Calculated properties

DFT (r2SCAN) run on (40-1) KNiCr4S8 surface (C2/m) finished: surface formation energy = 0.64 J/m^2